Calculated properties

Crystal, Space group, Theory, Remark, Energy of mixing from Mg2Sc2Co and Mg2Sc2Ni in the I4/mmm structure [meV/atom]
Mg4Sc4CoNi, Cmmm, LDA, doubtful: it includes the strain energy of another functional's geometry, 3.411